compound & space group & functional & remark & result \\
\hline
TiNbPd4 & Pmmm & r2SCAN & - & volume 15.4 Å^3/atom \\
Nb$_{2}$NiTe$_{6}$ & #12 & r2SCAN+rVV10 & - & Ni 3d PDOS at E$_{F}$ (states/eV/Ni atom) 0.24; Nb 4d PDOS at E$_{F}$ (states/eV/Nb atom) 0.50; Te 5s PDOS at E$_{F}$ (states/eV/Te atom) 0.006; Te 5p PDOS at E$_{F}$ (states/eV/Te atom) 0.16 \\
La$_{4}$CoAl & #216 & r2SCAN & - & unsigned quadrupole coupling constant (QCC) of Al 0.850 MHz; frequency of the uppermost Al NQR line 0.255 MHz \\
Mo3SeBr7 & P3m1 & r2SCAN+U+rVV10 & - & depth of the other spin channel's band edge below the valence band maximum 0.66 eV; conduction band edge splitting ΔE$_{c}$ between spin channels 0.31 eV \\
RbNaMnCl6 & P312 & r2SCAN+U+rVV10 & - & average Rb Bader charge 0.89 e; average Na Bader charge 0.88 e; average Mn Bader charge 1.69 e; average Cl Bader charge -0.58 e \\
CaAg$_{4}$In & #216 & r2SCAN & - & bulk modulus B 76 GPa \\
Zr4AuGa & P4/mcc & r2SCAN & - & principal EFG component V$_{zz}$ at the Zr site 6.61 ×10²¹ V/m²; Zr-site field-gradient asymmetry parameter 0.21; unsigned quadrupole coupling constant (QCC) of Zr 28.1 MHz; frequency of the uppermost Zr NQR line 8.36 MHz; principal EFG component V$_{zz}$ at the Ga site 7.31 ×10²¹ V/m²; Ga-site field-gradient asymmetry parameter 0.00 \\
Y$_{3}$Zn$_{2}$Ga$_{4}$ & #12 & r2SCAN & metallic, and in good metals electrons carry most of the heat & B/G 1.38; longitudinal speed of sound 5.00 km s⁻¹; transverse elastic wave velocity v$_{t}$ 3.03 km s⁻¹; average sound speed v$_{avg}$ 3.35 km s⁻¹; Debye temperature θ$_{D}$ 366 K; minimum lattice thermal conductivity κ$_{min}$ 0.83 W/mK \\
CuPdCl4 & P-1 & r2SCAN+rVV10 & - & shear modulus 9.2 GPa; Young's modulus (Y) 23.9 GPa; Poisson ratio (ν) 0.30; mass per unit volume 3.91 g cm⁻³; incompressibility K 16.6 GPa; A$_{U}$ 4.1 \\
ScGaSi & #63 & r2SCAN & - & interband imaginary permittivity ε″ at 0.5 eV 66; interband imaginary permittivity ε″ at 0.75 eV 54; interband imaginary permittivity ε″ at 1 eV 34; interband imaginary permittivity ε″ at 1.25 eV 27; interband imaginary permittivity ε″ at 1.5 eV 20; interband imaginary permittivity ε″ at 2 eV 22 \\
ScCo2As2 & P4/nmm & r2SCAN & - & magnetization M 0.14 Bohr magnetons per atom \\
CuAuSeS$_{3}$ & #11 & r2SCAN & - & B/G 1.70; longitudinal speed of sound 3.64 km s⁻¹; transverse elastic wave velocity v$_{t}$ 2.09 km s⁻¹; average sound speed v$_{avg}$ 2.32 km s⁻¹; Debye temperature θ$_{D}$ 252 K; minimum lattice thermal conductivity κ$_{min}$ 0.58 W/mK \\